DFT results

D019 Fe3Ga (P63/mmc), Cr substituting for Fe, 1 in 18 by DFT-PBEsol (remark: doubtful) => unit cell dimension a 5.087 Å, unit-cell parameter c 4.114 Å, average of the 12 shortest interatomic distances from the doping site 2.534 Å, change in cell volume per atom -0.203 %
rhombohedral La$_{3}$P$_{2}$ (11$\bar{2}$0) surface (R$\bar{3}$m), 8.3 Å thick film by DFT-r2SCAN => specific surface energy 1.0 J/m²
Nb8Mn (I4/mmm), (100) surface, 14.5 Å film by optB88-vdW => near-Fermi-level density of states (DOS, window half-width ≈ 0.2 eV) 1.049 states/eV per atom
ReMoTiS$_{6}$, neutral Mo on the S site (Mo$_{S}$) (next to 1 Re and 2 Ti) in a sheet, 27-atom host supercell by DFT-PBEsol => near-Fermi-level density of states (DOS, window half-width ≈ 0.4 eV) 0.170 states/eV per atom
orthorhombic TiHfSe$_{4}$ (110) surface (Imma), 5.2 Å thick film by DFT-PBEsol => specific surface energy 0.5 J/m²
Y3Pt2AuZn3 (P31m), Ni substituting for Pt, 1 in 6 by r2SCAN+rVV10 => substitution energy E$_{sub}$ 1.9 eV
orthorhombic TiPt$_{3}$NiSi$_{3}$ (Cmm2) by DFT-PBEsol (remark: doubtful: the cell and its end members may not have kept one structure) => mixing energy relative to Ni$_{4}$TiSi$_{3}$ and Pt$_{4}$TiSi$_{3}$ in the Cmm2 structure -6.744 meV atom⁻¹
monoclinic Cu$_{4}$Ni$_{3}$Hf$_{2}$ (C2/m) by SevenNet-l3i5 (machine-learned potential) (remark: without LO-TO splitting) => highest phonon wavenumber at q = 0 (without LO–TO splitting) 355 cm⁻¹